{"formula": "a-GaZnO (Ga:Zn = 1:2)", "case": "O atom (bonded to 1 Ga and 3 Zn; 2.93 Å from the defect) at an O vacancy (charge 0; the missing O was bonded to 4 Zn; nearest metals Zn at 1.7 Å, Zn at 1.8 Å, Zn at 2.0 Å, Zn at 3.1 Å and Zn at 3.3 Å)", "xc": "r²SCAN", "remark": "not checked against measurements; a learned potential made the glass; with the core hole its sign may differ", "O 1s XPS binding energy shift (initial-state approximation) referenced to the mean of all O sites in the defect-free film [eV]": 0.42, "initial-state chemical shift of the O 1s XPS binding energy from the same atom's defect-free value [eV]": -0.24}
{"formula": "a-InGaZnO (In:Ga:Zn = 3:1:1)", "case": "O atom (neighbours In at 2.04 Å (which has 6 O), In at 2.10 Å (5 O), In at 2.10 Å (6 O); 2.81 Å from the defect) at an O vacancy holding one H (charge +1; as H on metal; the missing O was bonded to 2 In, 1 Ga and 1 Zn; nearest metals Ga at 1.7 Å, In at 2.2 Å, In at 2.3 Å, Zn at 2.7 Å and Ga at 3.2 Å)", "xc": "r²SCAN", "remark": "not checked against measurements; a learned potential made the glass; includes a lasting rearrangement of the glass; without the cell's charged background, about 0.2 eV higher per unit of positive charge; with the core hole its sign may differ", "O 1s XPS binding energy shift (initial-state approximation) referenced to the mean of all O sites in the defect-free film [eV]": -0.64, "initial-state chemical shift of the O 1s XPS binding energy from the same atom's defect-free value [eV]": -0.31}
{"formula": "amorphous Ga-Zn oxide (Ga:Zn = 5:1)", "case": "O atom (bonded to 3 Ga; 2.86 Å from the defect) at an O vacancy with one H 2.2 Å away (charge -1; as H on metal; the missing O was bonded to 2 Ga and 1 Zn; the metals nearest to the vacant site are Ga at 1.6 Å, Ga at 1.7 Å, Zn at 2.4 Å, Ga at 3.0 Å and Ga at 3.1 Å)", "xc": "r²SCAN", "remark": "not checked against measurements; a learned potential made the glass; metals trap two of the electrons; without the cell's charged background, about 0.2 eV higher per unit of positive charge; with the core hole its sign may differ", "O 1s XPS binding energy shift (initial-state approximation) referenced to the mean of all O sites in the defect-free film [eV]": 0.48, "initial-state chemical shift of the O 1s XPS binding energy from the same atom's defect-free value [eV]": 0.10}
{"formula": "a-InGaO (In:Ga = 1:1)", "case": "O atom (bonded to 2 In and 1 Ga; 3.86 Å from the defect) at an O vacancy holding one H (charge -1; as H on metal; the missing O was bonded to 3 In and 1 Ga; nearest metals Ga at 1.7 Å, In at 2.0 Å, In at 2.4 Å, In at 2.7 Å and In at 2.9 Å)", "xc": "r²SCAN", "remark": "not checked against measurements; a learned potential made the glass; the structure isn't a minimum in HSE06; it may ionize in a larger cell; metals trap two of the electrons, and in HSE06 such forms are almost never as stable as charge +1; without the cell's charged background, about 0.2 eV higher per unit of positive charge; with the core hole its sign may differ", "O 1s XPS binding energy shift (initial-state approximation) referenced to the mean of all O sites in the defect-free film [eV]": -0.13, "initial-state chemical shift of the O 1s XPS binding energy from the same atom's defect-free value [eV]": 0.27}
{"formula": "a-InGaO (In:Ga = 2:1)", "case": "O atom (bonded to 3 In and 2 Ga; 2.93 Å from the defect) at interstitial H (charge +1; as a hydroxyl; nearest metals Ga at 2.6 Å, In at 2.7 Å, In at 2.8 Å, In at 2.8 Å and Ga at 3.1 Å)", "xc": "r²SCAN", "remark": "not checked against measurements; a learned potential made the glass; without the cell's charged background, about 0.2 eV higher per unit of positive charge; with the core hole its sign may differ", "O 1s XPS binding energy shift (initial-state approximation) referenced to the mean of all O sites in the defect-free film [eV]": 0.27, "initial-state chemical shift of the O 1s XPS binding energy from the same atom's defect-free value [eV]": 0.15}
{"formula": "a-InGaZnO (In:Ga:Zn = 3:2:1)", "case": "O atom (bonded to 1 In and 3 Ga; to 1 In and 2 Ga without the defect; 3.23 Å from the defect) at an O vacancy holding two H (charge +2; as one H on metal and a hydroxyl; the missing O was bonded to 2 In and 2 Ga; nearest metals Ga at 1.7 Å, In at 2.3 Å, In at 2.4 Å, Ga at 2.6 Å and In at 3.5 Å)", "xc": "r²SCAN", "remark": "not checked against measurements; a learned potential made the glass; without the cell's charged background, about 0.2 eV higher per unit of positive charge; with the core hole its sign may differ", "O 1s XPS binding energy shift (initial-state approximation) referenced to the mean of all O sites in the defect-free film [eV]": 0.93, "initial-state chemical shift of the O 1s XPS binding energy from the same atom's defect-free value [eV]": 0.86}
{"formula": "a-InGaZnO (In:Ga:Zn = 1:3:6)", "case": "O atom (bonded to 1 In and 2 Zn; 2.87 Å from the defect) at an O vacancy holding one H (charge +1; as H on metal; the missing O was bonded to 4 Zn; nearest metals Zn at 1.8 Å, Zn at 2.1 Å, Zn at 2.7 Å, Zn at 2.8 Å and Ga at 3.5 Å)", "xc": "r²SCAN", "remark": "not checked against measurements; a learned potential made the glass; without the cell's charged background, about 0.2 eV higher per unit of positive charge; with the core hole its sign may differ", "O 1s XPS binding energy shift (initial-state approximation) referenced to the mean of all O sites in the defect-free film [eV]": -0.57, "initial-state chemical shift of the O 1s XPS binding energy from the same atom's defect-free value [eV]": 0.09}
{"formula": "a-InZnO (In:Zn = 1:1)", "case": "O atom (bonded to 2 In and 1 Zn; to 2 In and 2 Zn without the defect; 3.47 Å from the defect) at an O vacancy with one H 2.0 Å away (charge -1; as H on metal; the missing O was bonded to 1 In and 3 Zn; the metals nearest to the vacant site are In at 1.6 Å, Zn at 1.9 Å, Zn at 2.1 Å, Zn at 2.6 Å and Zn at 3.3 Å)", "xc": "r²SCAN", "remark": "not checked against measurements; a learned potential made the glass; it may ionize in a larger cell; metals trap two of the electrons, and in HSE06 such forms are almost never as stable as charge +1; without the cell's charged background, about 0.2 eV higher per unit of positive charge; with the core hole its sign may differ", "O 1s XPS binding energy shift (initial-state approximation) referenced to the mean of all O sites in the defect-free film [eV]": -0.21, "initial-state chemical shift of the O 1s XPS binding energy from the same atom's defect-free value [eV]": -0.34}